Simulation summary

PBEsol on r²SCAN geometries run on AlN (P6_3mc), substitutional Se on the N site at the (10-10) IDB*, defect charge of +1 (remark: not checked against measurements) finished: segregation energy at the site closest to the fault plane (negative = bound) = 0.075 eV, minimum segregation energy among sites near the fault, negative if attractive = -0.081 eV
PBEsol on r²SCAN geometries run on Ru (P6_3/mmc), substitutional Zr solute on the Ru site at a coherent (10-11) twin boundary (remark: not checked against measurements; the reference site may not be converged) finished: ΔE_seg (smaller-volume site in the fault plane, negative = segregation favored) = 0.292 eV, minimum segregation energy among sites near the fault, negative if attractive = -0.606 eV
RPBE on r²SCAN geometries run on RuAl (Pm-3m), Ga on Al's site at the antiphase boundary on (112), with a shift of 1/2[11-1], after sliding sideways from the ideal structure (remark: not checked against measurements) finished: segregation energy at the site closest to the fault plane (negative = bound) = -0.127 eV
PBEsol on r²SCAN geometries run on ZnTe (F-43m), substitutional Fe solute on the Zn site at a coherent (111) twin boundary, ortho-twin, in the +1 charge state (remark: not checked against measurements) finished: dopant segregation energy at the site closest to the fault plane, taken from the side of the polar fault with the lower dopant energy, negative values meaning segregation is favored = -0.013 eV
HSE06 on r²SCAN geometries run on SiC (F-43m), Ti_Si at the ESF on the (111) plane, defect charge of 0 (remark: not checked against measurements) finished: segregation energy at the site closest to the fault plane (negative = bound) = -0.084 eV
HSE06 on r²SCAN geometries run on GaN (P6_3mc), Si substituting for Ga at the I2 intrinsic stacking fault on (0001), defect charge of +1 (remark: not checked against measurements) finished: dopant segregation energy at the site closest to the fault plane, taken from the side of the polar fault with the lower dopant energy, negative values meaning segregation is favored = 0.094 eV, minimum segregation energy over sites near the planar fault, for the side of the polar fault on which the defect has the lower energy, negative if bound to the fault = -0.005 eV
r2SCAN run on Ir (Fm-3m), Se_Ir at the unstable stacking fault along the 1/6[11-2] slip path on (111) (remark: not checked against measurements) finished: segregation energy at the site closest to the fault plane (negative = bound) = -0.557 eV, change in fault energy per 1% of sites, estimated for a dilute random solid solution = -38.9 mJ/m²
r²SCAN+rVV10 on rescaled rev-vdW-DF2 geometries run on Sn in place of one Ta atom 3.3 Å below the Si-terminated TaSi2(10-12) surface (remark: the same calculation in rev-vdW-DF2 missed its lab check on pure metals; metastable, as a structure with a displaced host atom lies lower; reference state: metastable, as a structure with a displaced host atom lies lower) finished: seg. energy (ref. like site at depth 4.2 Å, negative favors this site) = -0.58 eV
RPBE on rescaled rev-vdW-DF2 geometries run on IrSi(011) slab containing one Si_Ir antisite defect 0.8 Å from its Si-terminated surface, b < a < c setting (remark: the same calculation in rev-vdW-DF2 missed its lab check on pure metals; metastable, as the impurity lies lower away from the site; reference state: a whole plane shifted sideways, so it may depend on the slab's size) finished: seg. energy (ref. like site at depth 3.5 Å, negative favors this site) = -0.28 eV
RPBE on rescaled r²SCAN geometries (VASP) run on Ag (Fm-3m), In_Ag at the (111) intrinsic stacking fault (remark: not checked against measurements) finished: segregation energy at the site closest to the fault plane (negative = bound) = -0.013 eV
PBEsol on r²SCAN geometries run on Ge (Fd-3m), As_Ge at the (111) intrinsic stacking fault, defect charge of +1 (remark: not checked against measurements) finished: segregation energy at the site closest to the fault plane (negative = bound) = -0.033 eV
r²SCAN (VASP) run on Al3Sc (Pm-3m), W on Sc's site at the coherent twin boundary on (111), a mirror twin (remark: not checked against measurements; the reference site may not be converged) finished: segregation energy at the site closest to the fault plane (negative = bound) = 0.043 eV, minimum segregation energy among sites near the fault, negative if attractive = -0.103 eV